DFT results

HSE03 run on Ta3Au(1 1 0) (space group P4/mmm), slab thickness = 9.5 Å (remark: doubtful: it includes the strain energy of another functional's geometry) finished: surface energy γ = 2.27 J/m2
r2SCAN+SOC run on Ti2Ru4PtAl3(11-20) (space group R3m), slab thickness = 4.3 Å (remark: doubtful: it includes the strain energy of another functional's geometry) finished: surface energy γ = 2.49 J/m2
GGA-PBEsol run on B4PAs2Sb (space group Cm), (010) surface, 6.8 Å film finished: surface energy γ = 1.56 J/m2
r2SCAN+SOC run on TiPt2 (space group Immm), (010) surface, 9.4 Å film (remark: doubtful: it includes the strain energy of another functional's geometry) finished: surface energy γ = 2.71 J/m2
r²SCAN run on Ag2CdSiS4(1 0 0) (space group I-42m), slab thickness = 8.3 Å finished: surface energy γ = 0.81 J/m2
r2SCAN+SOC run on alpha-HfSb2(0 1 0), slab thickness = 18.7 Å (remark: doubtful: it includes the strain energy of another functional's geometry) finished: surface energy γ = 0.84 J/m2
GGA-PBEsol run on Zr2AgAl2 (space group P4/mbm), (100) surface, 16.6 Å film finished: surface energy γ = 1.97 J/m2
HSE run on HfTiCu3 (space group P4/nmm), (100) surface, 4.8 Å film (remark: doubtful: it includes the strain energy of another functional's geometry) finished: surface energy γ = 2.12 J/m2
HSE run on La2NiAu2(0 1 0) (space group C2/m), slab thickness = 8.0 Å (remark: doubtful: it includes the strain energy of another functional's geometry) finished: surface energy γ = 1.03 J/m2
GGA-PBEsol run on Ca3Au2AgIn3 (space group P-62m), (10-10) surface, 13.7 Å film finished: surface energy γ = 0.97 J/m2
PET-OMAD-S (machine-learned potential) run on ScPdP(10-10) (space group P-62m), slab thickness = 22.6 Å finished: surface energy γ = 1.71 J/m2
GGA-PBEsol run on Cr3NAs (space group I4/mcm), (100) surface, 10.5 Å film (remark: doubtful: the cells may be in different spin or electronic states, so their differences needn't come from the stated change) finished: surface energy γ = 1.98 J/m2